First-principles data

compound, symmetry, system, functional, remark, energy of substitution [eV]
X1-lutetium orthosilicate, -, "point defect Nb_Lu (site 2 of 2), 1 of 8 replaced", r2SCAN+D3(BJ), -, 4.8
monoclinic Ir₂Ga₉, "Pc, No. 7", "point defect Si_Ga (site 4 of 9), 1 of 36 replaced", vdW-DF-cx, doubtful: it includes the strain energy of another functional's geometry, 0.2